First-principles data

Task: estimate the r2SCAN result for V₆RuMo in Amm2.
Answer: D_calc 7.757 g/cc, mean nearest-neighbor separation 2.546 Å, unit-cell edge length a 4.265 Å, cell parameter along the b axis 6.013 Å, c-axis lattice parameter 8.391 Å and ⟨dNN⟩ (Ru site, 8-fold coordination) 2.597 Å

Q: What does PBEsol give for Cd3WN4 in I-42m (remark: doubtful)?
A: The mh* (harmonic average over directions) is 0.843 mₑ.